Al₂InScN₄ (P3m1) / DFT (r2SCAN) / cell volume per atom: 13 A^3/atom
Zn₆SSe₃Te₂ (P3m1) / PW91 / orientationally averaged effective hole mass (harmonic average): 0.209 m0